Simulation summary

Calculations on the reaction O-H* + SnBr4 → O-SnBr3* + HBr (first ligand exchange) on α-cristobalite SiO2(101) with 4.9 single silanols per nm² (1.63 nm² cell) with transition-state theory on r2SCAN+rVV10 (remark: this method missed its lab check on barriers; the products lie above the transition state) yield a lg(r/s⁻¹) per vacant site for reaction from the gas phase at 100 °C and 1 Torr of -3.2, a lg(r/s⁻¹) per vacant site for reaction from the gas phase at 200 °C and 1 Torr of -2.8, a lg(r/s⁻¹) per vacant site for reaction from the gas phase at 300 °C and 1 Torr of -2.5, a lg(r/s⁻¹) per vacant site for reaction from the gas phase at 400 °C and 1 Torr of -2.3, a log10 of the rate constant (s⁻¹) for reaction from the adsorbed state at 100 °C of 2.3 and a log10 of the rate constant (s⁻¹) for reaction from the adsorbed state at 200 °C of 4.3.

Calculations on the etch step Br2(g) → Br (held as an anion, near the surface but with no covalent bond to it) + Br (on a further Si and a further Si), with the surface's Si-Si parted (the first reaction of Br2 near the Si-Si back bond of (*Si)2(*SiH)SiBr) on H-Si(100) surface (2×1, 1 H on each dimer atom) (lateral cell size: 1.18 nm²) with transition-state theory on HSE06-D3(BJ)//r2SCAN+rVV10 (remark: r2SCAN+rVV10 missed its lab check on barriers; another bond may react more easily) yield a log10 of the rate of passage through the TS in s⁻¹ per free site from the gas-phase reactant at 1 Torr and 25 °C of -0.2, a log10 of the rate of passage through the TS in s⁻¹ per free site from the gas-phase reactant at 1 Torr and 250 °C of 0.6, a log10 of the rate of passage through the TS in s⁻¹ per free site from the gas-phase reactant at 1 Torr and 600 °C of 1.1, a log10 of the rate constant in s⁻¹ for reaction from the adsorbed state at 25 °C of 3.4, a log10 of the rate constant in s⁻¹ for reaction from the adsorbed state at 250 °C of 7.0 and a log10 of the rate constant in s⁻¹ for reaction from the adsorbed state at 600 °C of 8.9.

With transition-state theory on RPBE//r2SCAN+rVV10, we obtain for the etch step Br2(g) → Br (on a further Ge and a further Ge) + Br (on a further H), with the surface's Ge-Ge and Ge-H parted, which frees HBr (the first reaction of Br2 near the Ge-Ge back bond of (*Ge)(*GeH)2GeH) on Ge(110) with a single hydrogen atom chemisorbed on each first-layer germanium atom (lateral cell size: 1.36 nm²) (remark: r2SCAN+rVV10 missed its lab check on barriers; another bond may react more easily) a log10 of the rate of passage through the TS in s⁻¹ per free site from the gas-phase reactant at 1 Torr and 25 °C of -10.3, a log10 of the rate of passage through the TS in s⁻¹ per free site from the gas-phase reactant at 1 Torr and 250 °C of -5.1 and a log10 of the rate of passage through the TS in s⁻¹ per free site from the gas-phase reactant at 1 Torr and 600 °C of -2.3.